compound & functional & calculated E$_g$ [eV] & experiment \\
\hline
wurtz-kesterite Li$_2$ZnGeSe$_4$ & HSE06 & 2.81 & band gap = 2.5 eV (monoclinic, approximate value) \\